First-principles data

formula & space group & method & remark & result & experimental value \\
\hline
monoclinic Ca$_3$V$_2$O$_8$ & C2 & r2SCANh & - & calculated E$_{gap}$ 4.76 eV & Ca3V2O8 (R3c): optical gap = 3.5 eV (fundamental absorption boundary, optical absorption) \\
rhombohedral TlCu$_2$BiCl$_6$ & R-3 & HSE06 hybrid DFT & - & mean atomic volume 30.9 Å^3/atom & - \\
trigonal InBAl$_2$N$_4$ & P3m1 & DFT-LDA & - & calculated E$_{gap}$ 1.28 eV & - \\
AuGeBi & P3m1 & r2SCAN meta-GGA & doubtful: it includes the strain energy of another functional's geometry & E$_{form}$ 0.15 eV/atom & - \\